First-principles data

SevenNet-l3i5 (machine-learned potential) run on Sr3InO in Pm-3m, No. 221, +1% biaxial strain in the (001) plane (remark: without LO-TO splitting) finished: top zone-centre optical mode = 236 cm^-1